| crystal | system | theory | work function Φ [eV] |
|---|---|---|---|
| D0a Cu3Al | (100) surface, 6.4 Å thick film | PBE | 4.78 |